Formula & Case & Functional & Remark & Result \\
\hline
Mo(cht)(CO)3-dosed a-HfO2, 6.7 OH/nm², i.e. Mo(cht)(CO)3 → Mo(cht)(CO)2* + CO & reaction Mo(cht)(CO)2* + H2 → Mo(cht)(CO)2(H2) (which leaves the surface), 1.19 nm² cell, gas at 10 Pa & transition-state theory on r2SCAN+rVV10 & not checked against measurements; a higher saddle may lie on the way; one patch of a glass that a learned potential made; the precursor's own reaction is doubtful; the reference surface relaxed to a lower form; the surface rearranged as it relaxed & Arrhenius parameter Ea for the rate constant from the adsorbed state at 250 °C 0.81 eV; log10 of the attempt frequency for reaction from the adsorbed state in s⁻¹ at 250 °C 11.7; base-10 logarithm of the unimolecular rate constant from the adsorbed state in s⁻¹ at 250 °C 3.9; base-10 logarithm of the reverse rate coefficient in s⁻¹ at 250 °C 7.7; log10 of the reactive sticking coefficient at 250 °C -9.3 \\
pristine (100) surface of TiN & reaction Mo(cht)(CO)3 → Mo(cht)(CO)2* + CO* (Mo(cht)(CO)3 = tricarbonyl(cycloheptatriene)molybdenum) at a full inhibitor layer of trimethoxy(propyl)silane (bound by Si(nPr)(OMe)3 → SiC5H13O2* + CH3O*; 1.7 per nm²), 1.78 nm² cell & r2SCAN+rVV10 & not checked against measurements; the top may be a constrained point on the way into the layer & apparent activation energy relative to the separated reactants 0.47 eV; reaction barrier from the adsorbed state 1.55 eV; TS energy on the inhibited surface relative to that on the uninhibited surface, each at its best site 1.53 eV \\